First-principles data

Within vdW-DF-C09, As substituting for Se (site 3 of 10) in a sheet of Hf2Sn2PtSe10 (5% As) is found to have a theoretical width of the largest electronic gap close to E_F of 0.670 eV and a theoretical E_LUMO − E_HOMO of 0.000 eV.

Within HSE06, Ti2V2GaS8 (Imm2, no. 44) is found to have a total magnetic moment per atom of 0.38 μB per atom.

Within r2SCAN, neutral antisite silver on the selenium sublattice in AgGaSe2 (silver gallium selenide) (P-4m2, no. 115) (relative to the pure elements, supercell of 32 atoms) is found to have a defect formation enthalpy ΔH_f of 2.76 eV.

Within r2SCAN, gold at the palladium position (4-fold site) in La2Pd3AgP4 (C222, no. 21) (1-in-9 replacement) is found to have a density of states within about 0.4 eV of the Fermi energy of 0.316 states/eV per atom.

Within rVV10, TaWSe3Te (Imm2, no. 44) is found to have a density of states within about 0.4 eV of the Fermi energy of 0.495 states/eV per atom.

Within PBEsol, ZnAs2 (zinc diarsenide) (Pna2_1, no. 33) is found to have an effective mass of electrons of 0.46 m0. As measured, ZnAs2 (monoclinic, P21/c) has an electron mass of 0.35 m_e.

Within PBEsol, Sc2PdAg (P4/mmm, no. 123) is found to have a bulk modulus B of 105 GPa.

Within PBEsol, a (010)-oriented surface of Ag2CuAl2 (Imm2, no. 44) (5.6-Å-thick slab) is found to have a density of states within about 0.2 eV of the Fermi energy of 0.461 states/eV per atom.